{"formula": "Ba3(PSe4)(PO4)", "sg": "P-1", "xc": "r²SCAN", "C24 [GPa]": -7.2, "C25 [GPa]": 0.6, "C26 [GPa]": -2.5, "C34 [GPa]": -0.3, "C35 [GPa]": -4.2, "C36 [GPa]": -2.2}
{"formula": "La2Ir2Al3", "sg": "C2/m", "xc": "r²SCAN", "C44 [GPa]": 78.0, "C55 [GPa]": 49.8, "C66 [GPa]": 22.7, "C15 [GPa]": -2.0, "C25 [GPa]": -1.6, "C35 [GPa]": 23.0}
{"formula": "C14H12CdN8S2", "sg": "C2/c", "xc": "r2SCAN+rVV10", "C46 [GPa]": 0.2}
{"formula": "BaCaCo2F8", "sg": "P-1", "xc": "r2SCAN+U", "C11 [GPa]": 80.1, "C12 [GPa]": 41.1, "C13 [GPa]": 43.0, "C22 [GPa]": 110, "C23 [GPa]": 51.5, "C33 [GPa]": 90.8}
{"formula": "As2P", "sg": "#8", "xc": "r2SCAN+rVV10", "C46 [GPa]": 6.2}
{"formula": "Mn3O10Zn", "sg": "#2", "xc": "r2SCAN+U+rVV10", "C11 [GPa]": 215, "C12 [GPa]": 50.2, "C13 [GPa]": 6.5, "C22 [GPa]": 219, "C23 [GPa]": 5.5, "C33 [GPa]": 26.8}
{"formula": "HO2SrV", "sg": "#123", "xc": "r²SCAN", "C11 [GPa]": 332, "C12 [GPa]": 104, "C13 [GPa]": 52.2, "C33 [GPa]": 217, "C44 [GPa]": 78.1, "C66 [GPa]": 126}
{"formula": "Al2FeSSe3", "sg": "#1", "xc": "r²SCAN", "C45 [GPa]": 0.0, "C46 [GPa]": 0.0, "C56 [GPa]": 0.4}
{"formula": "Sr3Ga3N5", "sg": "P-1", "xc": "r²SCAN", "C45 [GPa]": 7.8, "C46 [GPa]": -16.5, "C56 [GPa]": -6.8}
{"formula": "CoGa2Se4", "sg": "#164", "xc": "r2SCAN+rVV10", "C11 [GPa]": 111, "C12 [GPa]": 36.0, "C13 [GPa]": 14.5, "C33 [GPa]": 53.2, "C44 [GPa]": 10.5, "C14 [GPa]": 3.0}
{"formula": "ScMn2C2", "sg": "Fddd", "xc": "r²SCAN", "C11 [GPa]": 342, "C12 [GPa]": 120, "C13 [GPa]": 160, "C22 [GPa]": 426, "C23 [GPa]": 102, "C33 [GPa]": 313}
{"formula": "MgSeO3 (magnesium selenite)", "sg": "#62", "xc": "r²SCAN", "C44 [GPa]": 68.4, "C55 [GPa]": 23.4, "C66 [GPa]": 25.8}